[PBEsol] monoclinic Ca2F8Sn [No. 12], under +2.25% shear between [010] and [001]: strain energy Es = 0.335 meV per atom, shear stress σs = 0.345 GPa
[PET-OMat-S+D3(BJ) (machine-learned potential)] hexagonal barium bromide, ε_[1-100] = +1.5%, uniaxial: strain energy Es = 0.679 meV per atom, uniaxial tensile stress (negative in compression) = 0.432 GPa
[LDA] SnZrCl6 [R-3], +1.6% uniaxial strain along [0001]: strain energy Es = 0.463 meV per atom, uniaxial tensile stress (negative in compression) = 0.407 GPa
[optB86b-vdW] tetragonal GeRu2SiY [No. 107], under biaxial strain of +1% in the (001) plane: strain energy Es = 2.631 meV per atom, half-trace of the in-plane stress tensor (compression negative) = 2.579 GPa
[r2SCAN] rhombohedral Cl6Na2PbSr [No. 146], under +3.38% shear between [11-20] and [1-100]: strain energy Es = 0.774 meV per atom, shear stress σs = 0.258 GPa
[rMS-RPBEl] cubic spinel germanium nitride, ε_[001] = +2%, uniaxial: strain energy Es = 1.510 meV per atom, uniaxial tensile stress (negative in compression) = 4.470 GPa
[optPBE-vdW] tetrataenite (FeNi), +3% uniaxial deformation along [100], cell otherwise fixed (remark: doubtful): strain energy Es = 10.29 meV per atom
[LDA] hexagonal diamond silicon [No. 194], under biaxial strain of -1.5% in the (0001) plane: strain energy Es = 6.570 meV per atom, half-trace of the in-plane stress tensor (compression negative) = -3.654 GPa
[LDA] monoclinic SbScSe3 [No. 11], ε_[100] = +2%, uniaxial: strain energy Es = 2.393 meV per atom, uniaxial tensile stress (negative in compression) = 1.545 GPa
[EAM (force field)] cubic PdPtTi6 [No. 200], (110) plane strained biaxially by +2.25%, remaining dimensions unchanged: strain energy Es = 13.96 meV per atom, half-trace of the in-plane stress tensor (compression negative) = 5.404 GPa
[LDA] tetragonal AgCuIn2Te4 [No. 121], under biaxial strain of +2% in the (001) plane: strain energy Es = 3.719 meV per atom, half-trace of the in-plane stress tensor (compression negative) = 0.960 GPa
[r2SCAN] ilmenite-type ZnTiO3 [R-3], +2.4% biaxial strain in the (0001) plane: strain energy Es = 15.39 meV per atom, half-trace of the in-plane stress tensor (compression negative) = 9.778 GPa
[PET-OMat-S (machine-learned potential)] HgTe [F-43m], +1.5% biaxial strain in the (110) plane: strain energy Es = 3.754 meV per atom, half-trace of the in-plane stress tensor (compression negative) = 1.010 GPa
[PET-OMat-S (machine-learned potential)] tetragonal AlNi2Pd [No. 123], ε_[001] = -1%, uniaxial: strain energy Es = 0.482 meV per atom, uniaxial tensile stress (negative in compression) = -1.231 GPa
[PET-MAD-S 1.6 (machine-learned potential)] orthorhombic Bi2CsF7 [No. 65], +1.5% uniaxial deformation along [001], cell otherwise fixed: strain energy Es = 1.802 meV per atom, uniaxial tensile stress (negative in compression) = 1.984 GPa
[LDA] In3GaTe2Se2 [R3m], +2.25% shear strain between [1-100] and [11-20]: strain energy Es = 1.085 meV per atom, shear stress σs = 0.518 GPa
[PET-OMat-S+D3(BJ) (machine-learned potential)] 2H-tin disulfide, ε_[11-20] = +0.8%, uniaxial: strain energy Es = 0.526 meV per atom, uniaxial tensile stress (negative in compression) = 0.897 GPa
[PBEsol] rhombohedral lanthanum ferrite, ε_[0001] = -3%, uniaxial (remark: doubtful): strain energy Es = 6.953 meV per atom, uniaxial tensile stress (negative in compression) = -6.667 GPa
[rVV10] orthorhombic AgCNO [No. 63], under biaxial strain of +0.8% in the (010) plane: strain energy Es = 0.182 meV per atom, half-trace of the in-plane stress tensor (compression negative) = 0.234 GPa
[r2SCAN+rVV10] trigonal zinc sulfide (ZnS) [No. 156], under biaxial strain of +1% in the (11-20) plane: strain energy Es = 1.751 meV per atom, half-trace of the in-plane stress tensor (compression negative) = 1.452 GPa
[LDA] ilmenite cadmium metastannate, under biaxial strain of -2.4% in the (10-10) plane: strain energy Es = 10.29 meV per atom, half-trace of the in-plane stress tensor (compression negative) = -5.515 GPa
[PBEsol] monoclinic Ag2CdSeSiTe3 [No. 8], (100) plane strained biaxially by -3.6%, remaining dimensions unchanged: strain energy Es = 23.91 meV per atom, half-trace of the in-plane stress tensor (compression negative) = -3.599 GPa
[MS-B86bl] rhombohedral Al6Si5 [No. 167], under biaxial strain of -2.4% in the (0001) plane: strain energy Es = 11.82 meV per atom, half-trace of the in-plane stress tensor (compression negative) = -4.136 GPa
[r2SCAN] Ba3In2O6 [I4/mmm], +2% uniaxial strain along [110], other dimensions held: strain energy Es = 4.107 meV per atom, uniaxial tensile stress (negative in compression) = 3.715 GPa